DFT results

| formula | space group | method | B_0 [GPa] |
|---|---|---|---|
| Gd₂Si₂O₇ | Pnma | r2SCAN+rVV10 | 119 |
| ScPt₅Ga₂ | Pbam | r²SCAN | 187 |